CoRhSe4 [P2/m] by r2SCAN+rVV10 => CIE 1976 lightness 75, color coordinate a* -1, b* value -1, CIE 1976 a,b chroma 2